Calculations on the reaction O-H* + HfCl4 → O-HfCl3* + HCl at a full inhibitor layer of bis(dimethylamino)dimethylsilane (bound by SiMe2(NMe2)2 + H* → SiC4H12N* + C2H7N; 2.1 per nm²) on a-SiO$_{2}$ (4.1 OH/nm²) (surface cell area 1.45 nm², p = 10 Pa) with transition-state theory on r2SCAN+rVV10 (remark: not checked against measurements; one patch of a glass that a learned potential made; the slab has a lower form; with estimated vibrations) yield a k$_{B}$ T² d ln k$_{des}$/dT for the gaseous product at 250 °C of 0.40 eV, a log10 of the frequency factor for desorption of the gaseous product in s⁻¹ at 250 °C of 15.6 and a log10 of the first-order rate constant for desorption of the gaseous product in s⁻¹ at 250 °C of 11.8.